First-principles data

Formula  Space group  Functional  Remark  Longitudinal-optical (LO) phonon frequency at the Brillouin zone center [cm-1]
cesium silver bismuth bromide (Cs$_2$AgBiBr$_6$)  Fm-3m, no. 225  HSEsol  the highest of several  181